Computed values

Crystal	Symmetry	Method	Reflectivity at 450 nm [%]	Reflectivity at 550 nm [%]	Reflectivity at 633 nm [%]	Reflectivity at 650 nm [%]
orthorhombic Ga<sub>2</sub>InAg<sub>3</sub>	Pmmn	r2SCAN	76	75	75	75
orthorhombic SnGa<sub>2</sub>AgBa	Imm2	r2SCAN	54	52	55	56